Q: What does ωB97M-V/SMD//B3LYP-D4 with 12 explicit outer waters give for the aqueous half-reaction [Cu(NH3)3(H2O)3]³⁺ + e⁻ ⇌ [Cu(NH3)3(H2O)2]²⁺ + H2O (remark: the method's mean absolute error on like measurements is 0.19 V)?
A: The E°_red (vs. SHE) is 2.39 V.

Q: What does r2SCAN+rVV10 give for a loss peak (mostly the rock of CH3 bonded to N) in the infrared difference spectrum (after less before, reacting groups only, field normal to the surface, 20 cm-1 line width) of the step NMe2* → MeN=CH2* + H* (earlier: NMe2 is adsorbed alone) on bare Ru(0001) surface (in-plane cell area of 1.0 nm²) (remark: not checked against measurements; the product may have lower forms)?
A: The I_IR lost per cell (one line of equal height) is 3.5 km/mol.

Q: What does r2SCAN-D4/SMD//B3LYP-D4 give for the aqueous cleavage of the Si-As bond of SiF3-AsH2 (a cluster model of arsenic-doped silicon) by HF (associative attack at 1 molar etchant, with 3 more water molecules included explicitly) (remark: this method missed its lab check)?
A: The G_rel of the reactant complex (RC) at 25 °C, with the infinitely separated reactants set to zero is 35.8 kJ mol⁻¹, the ΔG for forming the first intermediate, an adduct, from the separate reactants at 25 °C is 5.2 kJ mol⁻¹, the Gibbs free energy of TS2 (Si–O bond formation) relative to the separated reactants at 25 °C is 40.5 kJ mol⁻¹, the ΔG of the second intermediate vs. separated reactants (adduct, 25 °C) is 34.6 kJ mol⁻¹ and the G_rel of the 3rd TS (Si–As bond scission with H transfer, T = 25 °C, zero at isolated reactants) is 32.4 kJ mol⁻¹.

Q: What does r2SCAN give for vanadium on the Al site in RuAl (ruthenium monoaluminide) (Pm-3m)?
A: The net Bader charge of vanadium is 1.23 e, the local magnetic moment on V is 0 μ_B, the defect relaxation volume is -0.1 Å^3, the nearest V–Ru separation is 2.57 Å and the nearest V–Al separation is 2.99 Å.

Task: estimate the RPBE//r2SCAN+rVV10 result for the reaction Sc(acac)* + Hacac(g) → Sc(acac)2* + H* (on O) at a top Sc atom (originally bonded to 5 O) on bare bixbyite Sc2O3(111) (1.67 nm² cell) (remark: not checked against measurements; a state may be metastable).
Answer: energy of reaction for ligand uptake 0.00 eV

Q: What does HSE06 ΔSCF on r2SCAN+rVV10 geometries give for a C atom (in C2H7Cl2HfN2; bonded to 3 H and N; one of 2 alike) of the adsorbed product of the step O-HfCl3* + Me2NNH2 → O-HfCl2(NHNMe2)* + HCl (earlier: HfCl4 binds at O-H and loses Cl as HCl) on α-cristobalite SiO2(101) with 4.9 single silanols per nm² (coverage 0.61 per nm²) (remark: not checked against measurements; the product may have lower forms)?
A: The core-level C 1s binding-energy shift (relative to C bonded to 3 H and N in gaseous Me2NNH2, a mean over 2 such atoms) is -0.45 eV.

Task: estimate the RPBE result for PtAl2 (platinum dialuminide) (Fm-3m) (fluorite structure, strained along the (110) plane normal with transverse dimensions clamped) (remark: not checked against measurements; in r2SCAN an instability sets in before the peak).
Answer: ideal strength with lateral strains fixed at zero (first peak in true stress) 21.6 GPa and engineering tensile strain at peak stress 21 %

Q: What does PBEsol on HSE06 geometries give for an N dangling bond (backed by two Si and one Ga) (charge 0; spin moment 1 μB; 1.3 Å into the amorphous Si3N4 from the interface at the Ga face (0001) of GaN; nearest its centre are N at 0.0 Å, Si at 1.7 Å and Si at 1.8 Å) in a stack of polar-oriented GaN with Si3N4 overlayers (remark: atoms' shifts narrowly missed their lab check; one small model of the interface; the carrier is trapped on other atoms nearby)?
A: The change in initial-state N 1s binding energy caused by the defect at one atom 3.2 Å from its centre is -0.04 eV, the change in initial-state Ga 2p binding energy caused by the defect at one atom 3.2 Å from its centre is -0.14 eV, the change in initial-state Si 2p binding energy caused by the defect at one atom 3.6 Å from its centre is -0.32 eV and the change in initial-state N 1s binding energy caused by the defect at one atom 3.6 Å from its centre is -0.16 eV.

Q: What does rev-vdW-DF2 on r2SCAN+rVV10 geometries give for the reaction Si-O + H2S → Si-SH + H-O of one molecule with one Si-O bond in fluorosilicate glass (SiOF) with 7% F (modelled as Si36F8O68) (mean over 3 typical bonds) (remark: the same calculation in r2SCAN+rVV10 missed its lab check on reaction energies; the glass is a bond-switching model; at some sites the attacked bond doesn't fully break)?
A: The reaction energy relative to the gas-phase molecule and the pristine glass (negative = exothermic) is 1.16 eV.

Q: What does RPBE give for Cl substitution for Ir at the coincidence-lattice interface between IrAl(110) and O-terminated α-quartz SiO2(0001) (one solute per 1.27 nm² of interface, lattice-matched at 10:6 surface cells with a 0° twist, mismatch strain of 1.4% and -0.6% taken up by SiO2) (remark: not checked against measurements; an idealized interface, with no sites tried inside the SiO2; the partner has distorted; the solute relaxes over 1 Å off that site)?
A: The solute binding energy at the most stable site relative to a substitutional site in bulk IrAl, negative if bound is -4.82 eV.

Task: estimate the optB88-vdW//rev-vdW-DF2 result for adsorbed SiH3CH3 on the silicon-terminated (111) surface of CoSi2 already bearing 1.8 PF3 per square nanometer (in-plane cell area 1.12 nm²) (remark: the same calculation in rev-vdW-DF2 missed its lab check on clean surfaces).
Answer: adsorption energy E_ads (negative = bound) -0.42 eV and weakening of adsorption relative to the clean surface (positive if weaker) -0.08 eV

Q: What does PBEsol give for a neutral 180-degree domain wall in single-layer SiSe with the SnS structure (starting geometry with the wall between two rows, 2 walls in 10 unit cells) (remark: not checked against measurements; the wall may be at a saddle, and functionals differ widely)?
A: The wall width w from the largest gradient between rows is 8.7 Å and the maximum polar displacement between domain walls normalized to the single-domain value is 0.90.

Task: estimate the ωB97M-V/SMD//B3LYP-D4 result for the transition state in the aqueous oxidation of the Si-Si bond of SiH2-SiH2 in the ring SiH2(SiH2)5 (a cluster model of amorphous silicon) by peracetic acid (3 further explicit waters, etchant at 1 mol/L, one-step oxidation; at this point: 2 Si-O bonds form, Si-Si breaks, O-O breaks and 4 H transfers).
Answer: Si-Si WBO (bond to leaving group) 0.77, net atomic charge of the silicon centre from intrinsic atomic orbitals 0.55 e, leaving Si atom charge (IAO) 0.17 e and WBI of the forming Si–O bond 0.43

Q: What does ωB97M-V//ωB97X-D3(BJ) give for the vapor-phase conversion of Ti(CH3)Cl3 to Ti(CH3CH(CH3)O)Cl3 by protonolysis with CH3CH(CH3)OH (byproduct CH4) (remark: this method missed its lab check on transition metals' reaction enthalpies)?
A: The enthalpy change from reactants to products at 298 K is -176.8 kJ mol⁻¹, the ΔG of reaction at 100 °C and 1 bar is -164.6 kJ mol⁻¹, the ΔG of reaction at 200 °C and 1 bar is -160.0 kJ mol⁻¹, the ΔG of reaction at 300 °C and 1 bar is -155.0 kJ mol⁻¹ and the ΔG of reaction at 400 °C and 1 bar is -149.8 kJ mol⁻¹.

Q: What does r2SCAN give for a Ga atom (bonded to 4 O; to 6 O without the defect; 2.61 Å from the defect) at an O vacancy (charge +2; the missing O was bonded to 3 Ga; nearest metals Ga at 2.2 Å, Ga at 2.5 Å, Ga at 2.6 Å, Ga at 2.8 Å and Ga at 3.1 Å) in amorphous ternary oxide containing indium and gallium in a mole ratio of 2 to 1 (remark: not checked against measurements; a learned potential made the glass; the structure isn't a minimum in HSE06; without the cell's charged background, about 0.2 eV higher per unit of positive charge; with the core hole its sign may differ)?
A: The initial-state chemical shift of the Ga 1s binding energy from its mean in the defect-free film is 0.03 eV and the Ga 1s binding energy shift in the initial-state approximation, relative to the same atom without the defect is 0.33 eV.

Q: What does r2SCAN give for the bound S–vacancy pair, with the vacancy on the Si site, in MoSi2 (moly disilicide) (I4/mmm) (S adjacent to 5 Mo and 9 Si, including the cost of creating the Si vacancy, relative to gas-phase S2 and pure silicon) (remark: not checked against measurements; vacancy energies converge slowly with the cell's size in this crystal)?
A: The solution energy E_sol excluding zero-point energy is 1.02 eV and the dissolution energy including zero-point vibrational energy is 1.05 eV.

Task: estimate the r2SCAN+rVV10//rev-vdW-DF2 result for the reaction Rh(EtCp)(chd)(g) + 2 chd(g) → Rh(s) + 3 C6H6(g) + 7/2 C2H2(g) + 4 H2(g) (chd: 1,3-cyclohexadiene) (remark: this method missed its lab check, putting depositions too far uphill).
Answer: ZPE-uncorrected reaction energy (electronic energies only) 8.80 eV, Gibbs reaction energy at 200 °C, all gases at 1 bar each 2.54 eV, Gibbs reaction energy at 300 °C, all gases at 1 bar each 1.48 eV and Gibbs reaction energy at 400 °C, all gases at 1 bar each 0.40 eV

Task: estimate the DD-r2SCAN result for Ge on the Si site next to O on the C site (Ge_Si–O_C) in 4H-carborundum (most favourable atomic arrangement for each defect charge) (remark: its two charges lie on unlike sites or axes; not checked against measurements).
Answer: (0/+1) defect level above the top of the valence band 2.36 eV, pressure dependence of the (+1/0) level above E_V, d(E_T − E_V)/dP 9 meV/GPa and ∂(E_CBM − ε(+1/0))/∂P -7 meV/GPa

Task: estimate the PW6B95-D3(BJ)//ωB97X-D3(BJ) result for the gas-phase protolysis PtF6 + CH3SH → Pt(CH3S)F5 + HF (remark: the same calculation in ωB97M-V missed its lab check on activation energies; one step's saddle wasn't found in DFT; strong spin-orbit coupling is left out).
Answer: TS enthalpy at 298 K vs. separated reactants (triplet path, step 2 of 2) -190.8 kJ mol⁻¹

Task: estimate the RPBE ΔSCF on r2SCAN+rVV10 geometries result for an O atom (in C3NiO3; bonded to C, and to W of the surface; one of 2 alike) of the adsorbed product of the step Ni(CO)4 → Ni(CO)3* + CO* on pristine W(110) (surface coverage 0.88 nm⁻²) (remark: not checked against measurements; the product may have lower forms).
Answer: BE(O 1s) + Φ(adsorbate-free surface) − BE(O 1s, O bonded to C in Ni(CO)4 gas) -4.64 eV

Task: estimate the HSE06 band edges on the r2SCAN+rVV10 line-up result for a short-circuited capacitor of tetragonal P4mm PbTiO3 (001) between a SrO-terminated SrRuO3(001) bottom electrode and a SrO-terminated SrMoO3(001) top electrode (17 cation planes thick, ending in TiO2, cubic perovskite SrRuO3 and cubic perovskite SrMoO3 strained to fit the film, abrupt single-domain model, polarized away from the top interface) (remark: this method missed its lab check; carriers spilled into the film in r2SCAN+rVV10, so barriers and fields reflect a pinned band edge, not the interface).
Answer: φ_Bn at the interface where P points from the electrode into the film 1.28 eV, electron injection barrier at the electrode to which the polarization points 0.08 eV, hole barrier height for polarization directed away from the interface 1.60 eV and E_F − E_V at the interface that the polarisation points towards 2.81 eV

Q: What does r2SCAN ΔSCF on r2SCAN+rVV10 geometries give for a surface F atom (bonded to Si, and to Zr of the adsorbate; level with the adsorbate-free surface's top heavy atom; one of 2 alike) beside intact adsorbed ZrCl4 on silicon (100) surface in the 2×1 reconstruction with one fluorine atom bonded to each dimer atom (surface coverage 0.85 nm⁻²) (remark: its lab check passed, but had no case like this; at best metastable, as a reacted form is lower)?
A: The binding energy E_b of the fluorine 1s level with respect to the vacuum level of the surface without adsorbates (calibrated to one measured line) is 692.05 eV.

Q: What does r2SCAN give for hydrogen interstitial near the interface between orthorhombic HfO2(100) and amorphous Al2O3 (3.5 Å into the amorphous Al2O3 from interface 1, bonded to 1 O at charge +1, bonded to 2 Al at charge -1, Fermi level at the VBM of orthorhombic HfO2, against H2 molecules) (remark: one site in one model; not checked against measurements)?
A: The defect formation energy in charge state 0 is 2.42 eV and the defect formation energy in charge state -1 is 4.19 eV.

Task: estimate the HSE06 result for Al on Hf's site next to a vacancy of O in monoclinic HfO2 (P21/c) (on the O site with 3 Hf neighbours at a mean 2.08 Å, net spin 0 μB at charge +1 and 1 μB at charge 0) (remark: from an extrapolated curve; such barriers missed their lab check, and real ones can be far lower).
Answer: classical electron-capture energy barrier from the crossing of the configuration-coordinate curves, initial charge +1 0.02 eV

Task: estimate the r2SCAN + T-matrix and Boltzmann transport result for As on O's site in bixbyite In2O3 (Ia-3) (charge +3, As relaxed off the site, like an interstitial beside a vacancy, no free-carrier scattering, 1e20 defects/cm³) (remark: this method missed its lab check on dopants that give free carriers; the defect's scattering is probably a little low).
Answer: κ_lat(200 K) 10.4 W/mK, κ_lat(400 K) 6.18 W/mK and κ_lat(600 K) 4.64 W/mK

Q: What does r2SCAN give for an O atom (bonded to 1 In, 1 Ga and 2 Zn at 1.92 to 2.19 Å) in a-InGaZnO (In:Ga:Zn = 1:2:1) (defect-free quenched configuration #5) (remark: such values missed their lab check; a learned potential made the glass)?
A: The ¹⁷O QCC (C_Q) is 1.35 MHz and the asymmetry parameter of the nuclear quadrupole interaction is 0.55.

Task: estimate the ωB97M-V/SMD//B3LYP-D4 result for the aqueous cleavage of the Si-Si bond of SiF-Si at a corner of a ten-atom cage cut from silicon and capped with H, as on a (111) face (a cluster model of silicon) by water (helped by NH3) (associative attack at 1 molar etchant, with 3 more water molecules included explicitly) (remark: this method missed its lab check).
Answer: G_rel of the reactant complex (RC) at 25 °C, with the infinitely separated reactants set to zero 30.6 kJ mol⁻¹, ΔG‡(TS1) vs. separated reactants (Si–O formation + H transfer, 25 °C) 49.5 kJ mol⁻¹, ΔG for forming the first intermediate, an adduct, from the separate reactants at 25 °C 18.4 kJ mol⁻¹, ΔG(IM2) relative to isolated reactants (bond cleaved, new group on central atom, T = 25 °C) 29.2 kJ mol⁻¹, ΔG(separated reactants → H-transfer TS3) at 25 °C 49.8 kJ mol⁻¹ and Gibbs energy ΔG of the post-reactive complex relative to the reactants at infinite separation (25 °C) -62.6 kJ mol⁻¹

Task: estimate the HSE06 on r2SCAN geometries result for an O atom (bonded to 2 In and 1 Ga; 3.33 Å from the defect) at an O vacancy (charge 0; the missing O was bonded to 1 In and 2 Ga; nearest metals Ga at 1.4 Å, In at 1.9 Å, Ga at 2.2 Å, In at 3.6 Å and Ga at 3.7 Å) in amorphous ternary oxide containing indium and gallium in a mole ratio of 1 to 1 (remark: such values missed their lab check; a learned potential made the glass).
Answer: ¹⁷O QCC (C_Q) 3.88 MHz

Task: estimate the r2SCAN result for an O vacancy with added 2 F near the interface of Al2O3 on cation-terminated In0.5Ga0.5As(001) (0.1 Å into the In0.5Ga0.5As from interface 1, the upper cation-terminated (001) face of In0.5Ga0.5As against Al2O3) (remark: one site in one model; not checked against measurements).
Answer: total energy gain from adding 2 free F atoms, charge state -2 throughout 11.53 eV

Q: What does r2SCAN+rVV10 give for parallel-stacked CdI2-type ZnBr2-on-HfSe2 bilayer, AbC AbC (stacking order: bottom → top, anions: uppercase, in-plane lattices: strained to match) (remark: not checked against measurements)?
A: The VBM at Γ relative to the vacuum level above is -5.791 eV, the projected weight of the highest-energy valence band state on layer 1 from the bottom is 100 %, the projected weight of the highest-energy valence band state on layer 2 from the bottom is 0.00 %, the CB edge position (M point) vs. top vacuum level is -4.894 eV, the wavefunction weight on layer 1 from the bottom at the conduction band edge E_c is 99 % and the wavefunction weight on layer 2 from the bottom at the conduction band edge E_c is 1 %.

Task: estimate the r2SCAN molecular dynamics result for a recoiling Al atom in AlAs (F-43m) (bonded to 4 As, 144-atom cell at 0 K, kicked about 3° off [-1-1-1], 68° from pointing at a bonded neighbour, on a line that passes 2.1 Å from the As atom 4.2 Å ahead, one trajectory after a recoil of 9.09 eV).
Answer: PKA kinetic energy at t = 36.08 fs 3.69 eV, PKA kinetic energy at t = 54.34 fs 1.56 eV, PKA kinetic energy at t = 83.95 fs 0.61 eV, PKA kinetic energy at t = 122.91 fs 0.57 eV, PKA kinetic energy at t = 181.35 fs 0.19 eV and PKA kinetic energy at t = 273.87 fs 0.04 eV

Q: What does r2SCAN-D4/SMD//B3LYP-D4 give for H3O⁺-promoted hydrolysis of the Si–O bond in the Ti silicate model cluster Si(OH)3-OTi(OH)3 in water (associative attack at 1 molar etchant, with 3 more water molecules included explicitly) (remark: this method missed its lab check; the change with temperature is unreliable; the metal has fewer neighbors than in many solids, so may react far more easily than its film; the metal may hold too few waters; forms with a further bridge, which can be much lower, were left out)?
A: The lg(k/s⁻¹) per bond from Eyring theory at 80 °C and c(etchant) = 1 mol/L is 4.0 and the lg(k/s⁻¹) per bond from Eyring theory at 160 °C and c(etchant) = 1 mol/L is 3.6.